First-principles data

He–Si pair (neutral atoms, isolated), lowest-energy electronic solution found, classical scattering integral over the repulsive part of the pair potential, energy as E_CM | scalar-relativistic r2SCAN (remark: not checked against measurements) | momentum-transfer cross section at 100 eV: 1.11 Å² | momentum-transfer cross section at 300 eV: 0.484 Å² | momentum-transfer cross section at 1000 eV: 0.144 Å² | momentum-transfer cross section at 3000 eV: 0.0413 Å²
gaseous Ru(CO)2, name: dicarbonylruthenium | ωB97M-V//ωB97X-D3(BJ) | singlet–triplet electronic energy gap (E_T − E_S): 0.15 eV